Simulation summary

Formula; Space group; System; Functional; E_surf [J/m2]
SnGe2Se2Te; Cmc21, #36; (110) slab, film thickness 17.1 Å; PET-MAD-S 1.6 (machine-learned potential); 0.07